Computed values

At the r2SCAN level, Mn substituting for Ir in ZrIrCoZn (space group F-43m) (1 in 8) shows a spin polarization near the Fermi level of -11.11 % and a maximum spin magnetic moment on a single atom of 3.520 μB.
According to r2SCAN, FeRhS4(010) surface (space group P2_1/c, #14) (11.0 Å slab) has a spin polarization near the Fermi level of -16.93 % and a maximum spin magnetic moment on a single atom of 0.903 μB.
At the r2SCAN level, Ti substituting for Hf in CuInHfO4 (space group Pmc21) (1 in 4) shows a spin polarization near the Fermi level of -25.26 % and a maximum spin magnetic moment on a single atom of 0.160 μB.
According to HISS, MnCu3Al4(110) surface (space group P4/mmm, #123) (4.1 Å slab) (remark: doubtful) has a spin polarization near the Fermi level of -14.27 %.
According to PBEsol, IrCo4Ag3(11-20) surface (space group P3m1, #156) (4.0 Å slab) (remark: doubtful) has a spin polarization near the Fermi level of -43.43 %.
At the LDA level, the (110) surface of MnCu2Al Heusler alloy (space group Fm-3m) (6.2 Å film) (remark: doubtful) shows a spin polarization near the Fermi level of -21.46 %.
According to HSE06, HfCo5 (space group F-43m, #216) (remark: doubtful: the run may have ended in a false, metastable or unconverged electronic or spin state) has a spin polarization near the Fermi level of -46.83 % and a maximum spin magnetic moment on a single atom of 1.998 μB.
According to HSE06, MnFe2Co(110) surface (space group Pmm2, #25) (10.2 Å slab) (remark: doubtful) has a spin polarization near the Fermi level of -6.33 %.
At the r²SCAN+D3(BJ) level, a freestanding sheet of Hf2VS4Te2 (space group C2/m, #12) (1 monolayer) shows a spin polarization near the Fermi level of 67.96 % and a maximum spin magnetic moment on a single atom of 1.571 μB.
According to PBEsol, the (100) surface of CeZn2Al2 (space group I4/mmm) (4.2 Å film) has a spin polarization near the Fermi level of 69.71 % and a maximum spin magnetic moment on a single atom of 0.551 μB.
According to PBEsol, a slab model of the (10-10) surface of MgPd3Cu2 (approximately 7 Å thick, {211} in cubic notation, with nickel replacing the outermost copper) (remark: doubtful) has a spin polarization near the Fermi level of -55.40 %.
At the HSE06 level, NdP5 (space group P21/m) shows a spin polarization near the Fermi level of 7.76 % and a maximum spin magnetic moment on a single atom of 3.006 μB.
At the AM05 level, Co3Cu(11-20) surface (space group R-3m, #166) (3.7 Å slab) (remark: doubtful) shows a spin polarization near the Fermi level of -74.79 %.
At the r2SCAN level, Nb substituting for Mn in L12 MnPt3 (space group Pm-3m) (1 in 8) shows a spin polarization near the Fermi level of 15.66 %, a total spin magnetic moment of the cell of 31.92 μB and a maximum spin magnetic moment on a single atom of 4.189 μB.
According to HSE12s, Mn substituting for Ti in TiZnIn2 (space group P4/mmm) (12.5% Mn) has a spin polarization near the Fermi level of 1.61 % and a maximum spin magnetic moment on a single atom of 4.432 μB.
At the BEEF-vdW level, K substituting for Ba in cubic BaFeO3 (space group Pm-3m) (1 in 8) (remark: doubtful) shows a spin polarization near the Fermi level of -26.59 %.
According to PBEsol, Si-site Li in Co3Si (space group P6_3/mmc, #194) (Li doping level: 25%) has a spin polarization near the Fermi level of -51.66 % and a maximum spin magnetic moment on a single atom of 1.384 μB.
At the MGGAC level, the (100) surface of MnPdNiGa (space group I-4m2) (3.8 Å film) (remark: doubtful) shows a spin polarization near the Fermi level of 6.75 %.
At the r2SCAN level, a neutral Ni vacancy (next to 2 Fe, 8 Ni and 2 Pt) in MnFePt2Ni12 (space group P4/mmm, #123) (32-atom simulation cell) (remark: doubtful: the average over energy may be far from the value at the Fermi level itself, and can even change the other way) shows a spin polarization near the Fermi level of -62.98 %.
At the PBEsol level, MnAu2Ag6 (space group C2/m, #12) (remark: doubtful) shows a spin polarization near the Fermi level of -20.06 %.
At the PBEsol+U level, CrSnO2 (space group P6_3/mmc, #194) shows a spin polarization near the Fermi level of 5.44 % and a maximum spin magnetic moment on a single atom of 3.051 μB.
According to HSEsol, the (110) surface of MnFe2CoNi2 (space group P4mm) (5.2 Å film) (remark: doubtful) has a spin polarization near the Fermi level of -11.33 %.
At the PBEsol level, Fe2MnGeN (space group I4/mcm, #140) (remark: not the ground state) shows a spin polarization near the Fermi level of 25.53 %, an arithmetic mean of the Voigt and Reuss shear moduli of 108.2 GPa, a modulus of elasticity (Hill average) of 282.6 GPa, a second-order elastic constant C11 of 440.1 GPa, a second-order elastic constant C12 of 181.7 GPa and a second-order elastic constant C13 of 147.4 GPa.
At the PBEsol level, Mn-site vanadium in ScHfMn4 (space group F-43m, #216) (substitution level 1/16) (remark: doubtful: the average over energy may be far from the value at the Fermi level itself, and can even change the other way) shows a spin polarization near the Fermi level of 18.26 %.